Calculations on a two-dimensional structure of HfSeTe (180°-twisted bilayer, Te-on-Hf stacking) with PBE+D3(BJ) yield a lattice constant a of 3.809 angstrom, an average nearest-neighbour interatomic distance of 2.738 angstrom, a thickness d from the bottommost to the topmost atom of 9.893 angstrom and a centre-to-centre interlayer spacing of 6.519 angstrom.
With HSE03, we obtain for a two-dimensional structure of cadmium chloride (bilayer, one layer rotated by 180°, Cl over deeper-lying Cl) a calculated Eg^dir of 4.926 eV.